When a neutral Mg vacancy (site 3 of 4) in MgS [P63mc] (64-atom cell, S-rich) is calculated with r2SCAN+D3(BJ)-ATM (remark: doubtful: it includes the strain energy of another functional's geometry), the formation energy is 3.06 eV. We ran r2SCAN meta-GGA on zinc-blende cadmium oxide and found that its longitudinal speed of sound in a polycrystal is 4.440 km/s, its transverse speed of sound in a polycrystal is 1.547 km/s and its elastic Debye temperature is 206.4 K. As measured, CdO (cubic, Fm-3m) has a Debye temperature of 415 K. We ran PET-OMat-S+D3(BJ) (machine-learned potential) on BiSbSe₂Te [R3m] and found that its volume is 29.2 Å³ per atom. When the (101̄1) facet of carbon [R3̄] (slab thickness 13.4 Å, H-passivated) is calculated with r2SCAN+D3(BJ)-ATM, the electron affinity is 0.66 eV.